Simulation summary

CaGa2 (space group Imma) was studied in DFT-r2SCAN, where its interband ε$_{2}$ averaged over 800–2500 nm equals 27.
Within DFT-r2SCAN, cubic CuMg (space group Pm$\bar{3}$m, no. 221) is found to have a real part ε$_{1}$ of the complex permittivity for 633 nm light of -20 and an ε$_{2}$ at 633 nm of 27.
Within DFT-r2SCAN, SrMgRhGe2 (space group I-4m2) is found to have a position of the reflectivity dip of 620 nm and a dip reflectivity R$_{dip}$ of 36 %.
Cs2ZnO2 (space group P2_1/c, no. 14) was studied in DFT-r2SCAN, where its modulus of elasticity in shear equals 9.5 GPa, its E equals 25.8 GPa, its Poisson's coefficient ν equals 0.36, its density ρ equals 5.07 g/cc, its K equals 30.5 GPa and its A$_{U}$ equals 0.13.
Ca6Tc2N6H (space group R-3) was studied in DFT-r2SCAN, where its bare plasma frequency ω$_{pl}$ equals 1.44 eV, its RMS Fermi velocity equals 1.68 ×10⁵ m/s, its ρ$_{0λ}$ product equals 41.8 ×10⁻¹⁶ Ω m², its plasma frequency along the direction where it is lowest equals 1.17 eV, its max. plasma freq. equals 1.87 eV and its ρλ along the most favorable axis equals 26.1 ×10⁻¹⁶ Ω m².
Within DFT-r2SCAN, tetragonal Ti$_{2}$YGe$_{2}$ (space group I4/mmm, no. 139) is found to have a spectral reflectance R(λ) at 450 nm of 45 %, a spectral reflectance R(λ) at 550 nm of 49 %, a spectral reflectance R(λ) at 633 nm of 48 % and a spectral reflectance R(λ) at 650 nm of 48 %.
Within r2SCAN+rVV10, Ba2NiSbN (space group P4/mmm) is found to have an imaginary part of the interband dielectric function at 0.5 eV of 3.1, an imaginary part of the interband dielectric function at 0.75 eV of 2.5, an imaginary part of the interband dielectric function at 1 eV of 3.3, an imaginary part of the interband dielectric function at 1.25 eV of 3.7, an imaginary part of the interband dielectric function at 1.5 eV of 3.6 and an imaginary part of the interband dielectric function at 2 eV of 4.6.
orthorhombic In$_{4}$Au$_{2}$CaSr (space group Amm2, no. 38) was studied in DFT-r2SCAN, where its magnitude of C$_{Q}$(Ca) equals 1.84 MHz and its highest ν$_{NQR}$(Ca) equals 0.371 MHz.
Within DFT-r2SCAN, tetragonal Ru$_{2}$VTi (space group P4/mmm, no. 123) is found to have a σ$_{abs}$/V for a small spherical nanoparticle in water at λ = 400–700 nm of 6.7 μm²/μm³ and a σ$_{abs}$/V for a small spherical nanoparticle in water at λ = 700–1350 nm of 3.6 μm²/μm³.
Within DFT-HSE06, ZnNiPdO4 (space group Imma) is found to have a calculated E$_{g}$^dir of 1.25 eV.
monoclinic Mg$_{3}$CaSi$_{4}$O$_{12}$ (space group C2, no. 5) was studied in DFT-r2SCAN, where its formation energy equals -3.12 eV/atom.
monoclinic BeMgLiH$_{5}$ (space group C2/c, no. 15) was studied in DFT-r2SCAN, where its calculated energy gap equals 4.36 eV.
orthorhombic ZnCaSrAs$_{2}$ (space group Cmc2$_{1}$, no. 36) was studied in r2SCAN+rVV10 shifted to the HSE06 gap, where its long-wavelength index of refraction equals 3.01, its ε$_{∞}$ equals 9.05, its n at 589 nm equals 3.50, its long-wavelength birefringence equals 0.024, its birefringence at 589 nm equals 0.178 and its optical absorption edge at 1 μm⁻¹ (direct transitions only) equals 1.52 eV.
monoclinic ZrPaLi$_{2}$S$_{4}$ (space group P2/m, no. 10) was studied in DFT-r2SCAN, where its magnetic moment equals 0.00 μ_B/atom.
Within DFT-r2SCAN, trigonal Fe$_{4}$CrTa (space group P$\bar{3}$m1, no. 164) is found to have a zz component of the Ta electric-field-gradient tensor in its principal axis system of 7.01 ×10²¹ V/m², a tantalum electric field gradient (EFG) asymmetry parameter of 0.00, a magnitude of C$_{Q}$(Ta) of 537 MHz, a highest ν$_{NQR}$(Ta) of 115 MHz, a zz component of the Cr electric-field-gradient tensor in its principal axis system of -1.05 ×10²¹ V/m² and a chromium electric field gradient (EFG) asymmetry parameter of 0.00.
Within DFT-r2SCAN, tetragonal PdMg$_{2}$Si$_{2}$ (space group P4/mbm, no. 127) is found to have a modulus of elasticity in shear of 27.4 GPa, an E of 75.3 GPa, a Poisson's coefficient ν of 0.37, a density ρ of 4.19 g/cc, a K of 96.8 GPa and an A$_{U}$ of 7.3.